First-principles data

r2SCAN+U gives tetragonal CrZrTiO$_6$ (space group P4$_2$nm) a magnetisation of 0.24 T.
r2SCAN predicts that cubic Rh$_2$FeGa (space group Fm-3m) has a magnetisation of 0.97 T and a spin polarisation at Fermi level of -76 %.